Calculated properties

When C2H6BiN9OS (P-1) is calculated with r2SCAN+rVV10, the hole mass (at 7° from [1−10]) is 1.8 m_e, the hole mass (at 18° from [110]) is 5.0 m_e and the hole mass (at 16° from the normal to the ab plane) is 8.2 m_e.